r²SCAN gives an O atom (bonded to 2 In and 2 Zn; 3.16 Å from the defect) at interstitial H (charge -1; as a hydroxyl; nearest metals In at 2.5 Å, Zn at 2.6 Å, In at 2.8 Å, Zn at 2.8 Å and Zn at 2.8 Å) in amorphous InGaZnO4 of low density (4.75 g/cm³) (remark: not checked against measurements; a learned potential made the glass; metals trap two of the electrons, and in HSE06 such forms are almost never as stable as charge +1; includes a lasting rearrangement of the glass; without the cell's charged background, about 0.2 eV higher per unit of positive charge; with the core hole its sign may differ) an initial-state O 1s core-level binding energy shift relative to the O average in the defect-free film of 0.12 eV and an O 1s binding energy shift in the initial-state approximation, relative to the same atom without the defect of 0.03 eV.